Computed values

Compound	Symmetry	System	Functional	Remark	Result
the gas-phase dissociative electron attachment e⁻ + SbMe2(OSiMe3) → SbMe(OSiMe3) + CH3⁻	-	-	PBE0-D3(BJ)//ωB97X-D3(BJ)	not checked against measurements	thermochemical reaction threshold ΔE(0 K) 2.56 eV
C-type scandium sesquioxide	-	Li_Sc center, on the 8a site with 6 O neighbours at a mean 2.12 Å	hybrid DFT (HSE06)	a charge may not be stable; a further charge may be stable	maximum stable charge state 3 e
α-cristobalite SiO2(101) with 4.9 single silanols per nm²	-	band of the antisymmetric C-H stretch of CH3 bonded to C (one mode per cell) at the reacting site after the step Hf-O-H* + ZnEt2 → Hf-O-ZnEt* + C2H6 (earlier: HfCl4 binds at O-H and loses Cl as HCl, then H2O replaces the grafted group's Cl with OH, releasing HCl (three times)), 1.6 nm² cell	r2SCAN+rVV10	not checked against measurements; the product may have lower forms	infrared intensity I⊥ (per cell, field perpendicular to the surface plane) 11 km/mol
NiSi	Pnma	C-C pair (C off-centre on a vacant Ni site), MnP type structure, 96-site supercell, 2.78 Å apart, on lattice sites 2.65 Å apart, sharing no host neighbours, one C beside 3 Si and 1 Ni, one C beside 4 Si	RPBE on rescaled r2SCAN geometries	not checked against measurements; may include binding to the vacancy beside C; the interaction reaches far, so further shells and periodic images may matter	binding energy (positive for attraction) 0.769 eV
3.0×10²¹ cm⁻³ V-doped SiC (polytype 4H, P63mc, Si-site dopant fraction 6.25%)	-	periodic array of neutral dopants, site beside 4 C (quasi-cubic), at the undoped r2SCAN lattice, no spin-orbit coupling	TASK on r2SCAN geometries	not checked against measurements	computed mean energy of the lowest majority-spin impurity band in the gap above the valence band edge 1.56 eV; computed EIB,bottom − EV for the lowest majority-spin impurity band in the gap 1.49 eV; computed top of the lowest impurity band in the majority-spin channel in the band gap, measured from the valence band maximum 1.67 eV; lowest in-gap impurity-band filling (majority spin) 90 %; localization on V of the lowest majority-spin impurity band in the gap 85 %; share on V's neighbours of the lowest majority-spin impurity band in the gap 3 %
amorphous In-Ga-Zn oxide (In:Ga:Zn = 2:3:1)	-	O atom (neighbours Ga at 1.83 Å (which has 4 O), Ga at 1.91 Å (5 O), Zn at 1.91 Å (4 O); 1.79 Å from the defect) at an O vacancy (charge +2; the missing O was bonded to 1 In, 1 Ga and 1 Zn; nearest metals Zn at 1.7 Å, Ga at 1.9 Å, In at 2.3 Å, Ga at 3.5 Å and Ga at 3.8 Å)	r2SCAN with a full core hole	such values missed their lab check; a learned potential made the glass	chemical shift of the O K absorption edge onset vs. the same atom with the defect absent 0.67 eV; O K-edge XAS centroid shift vs. the same atom in the defect-free structure 0.18 eV
Si3N4 on the polar faces of Al0.25Ga0.75N	-	N vacancy (charge +1; 2.3 Å into the amorphous Si3N4 from the interface at the N face (000-1) of Al0.25Ga0.75N; nearest its centre are H at 1.3 Å, N at 1.6 Å and Si at 1.8 Å) in a stack	PBEsol on HSE06 geometries	atoms' shifts narrowly missed their lab check; one small model of the interface; includes a wider rearrangement of the stack; a bond of the stack has broken; a lower structure may be missing	defect-induced N 1s core-level binding-energy shift without final-state effects, for an individual atom 2.6 Å from the defect centre 1.53 eV; defect-induced N 1s core-level binding-energy shift without final-state effects, for an individual atom 2.7 Å from the defect centre 0.13 eV; defect-induced N 1s core-level binding-energy shift without final-state effects, for an individual atom 2.9 Å from the defect centre -0.17 eV; defect-induced N 1s core-level binding-energy shift without final-state effects, for an individual atom 3.1 Å from the defect centre 0.65 eV; defect-induced N 1s core-level binding-energy shift without final-state effects, for an individual atom 3.5 Å from the defect centre 0.09 eV; defect-induced ΔEB(N 1s) (initial state, one atom 3.6 Å from the defect center, 3rd highest of 3 distinct values there) 0.12 eV
amorphous InGaZnO4 with 6.9 OH/nm²	-	band of the bend of OH bonded to Ga (mixed with the bend of OH bonded to two Zn; the lower in wavenumber of 2 such; one mode per cell) at the reacting site before the step O-H* + O-AlCl2* → (O)2AlCl* + HCl (earlier: AlCl3 monomer binds at O-H and loses Cl as HCl), 1.2 nm² cell	r2SCAN+rVV10	not checked against measurements; one small patch, and a learned potential made the glass; other bonds also changed, which the equation doesn't show	infrared intensity I⊥ (per cell, field perpendicular to the surface plane) 0.2 km/mol
amorphous In-Ga-Zn-O (In:Ga:Zn = 3:2:1)	-	In atom (bonded to 6 O; 2.95 Å from the defect) at interstitial H (charge +1; as a hydroxyl; nearest metals Ga at 2.4 Å, In at 2.5 Å, In at 2.8 Å, In at 2.9 Å and In at 3.0 Å)	DFT (r2SCAN)	not checked against measurements; a learned potential made the glass; without the cell's charged background, about 0.2 eV higher per unit of positive charge; with the core hole its sign may differ	initial-state contribution to the In 1s binding energy shift from the average over In atoms in the defect-free film 0.17 eV; initial-state In 1s core-level shift (CLS) from the same atom's binding energy in the pristine structure 0.16 eV
BP (F-43m) with O on 1.56% of the P sites (6.7×10²⁰ cm⁻³)	-	periodic array of neutral dopants, at the undoped r2SCAN lattice, site symmetry 3m, no spin-orbit coupling	TASK on r2SCAN geometries	not checked against measurements	impurity potential seen by electrons 0.04 eV from EC at a crystal momentum transfer of 0.69 Å⁻¹ (rms matrix element × V_cell) 94 eV Å³
amorphous Ga-Zn-O with Ga:Zn = 1:5	-	Zn atom (bonded to 4 O; 3.00 Å from the defect) at an O vacancy (charge +2; the missing O was bonded to 4 Zn; nearest metals Zn at 2.1 Å, Zn at 2.4 Å, Zn at 2.5 Å, Zn at 2.5 Å and Zn at 3.0 Å)	HSE06 on r2SCAN geometries	such values missed their lab check; a learned potential made the glass	QCC C_Q for Zn-67 25.3 MHz
Mg_5 on hydroxylated monoclinic HfO2(-111), terminal OH density 2.3 nm⁻², bridging OH density 2.3 nm⁻²	-	lowest form found, unreacted with the surface	DFT-PBEsol	the same calculation in r2SCAN+rVV10 missed its lab check	Eb = [n E_adatom/slab − E_cluster/slab − (n − 1) E_slab]/n 0.36 eV; excess energy per atom relative to the bulk metal 0.70 eV; Eb/n relative to isolated gas-phase atoms (positive = bound) 1.01 eV; energy cost of dividing into two surface-bound clusters with 3 and 2 atoms 0.47 eV